[DFT (PBEsol)] Ru (P63/mmc), (40-41) face, miscut from (10-10), no reconstruction, short first interlayer spacing on the terrace, lowest-energy step-edge termination (PBEsol), minimum coordination number 8 at Ru (remark: not checked against measurements): work function φ = 4.92 eV; vs expt.: Ru (hcp, P63/mmc): work function 4.52 eV (photoelectric)
[optB88-vdW//r2SCAN+rVV10] a-HfO2 (6.7 OH/nm²), reaction Hf(NMe2)4 → HfC8H24N4(H)* (in which the surface's O-H bond parts, with what it took from the surface in brackets; Hf(NMe2)4 = tetrakis(dimethylamido)hafnium) at a full inhibitor layer of hexamethyldisilazane (bound by SiMe3(NHSiMe3) + H* → SiC3H9* + SiC3H11N; 2.5 per nm²), simulation cell cross-section 1.19 nm² (remark: not checked against measurements; a product has no bond to the surface, and might desorb; one patch of a glass that a learned potential made): ΔE, separated reactants → adsorbed products = -1.02 eV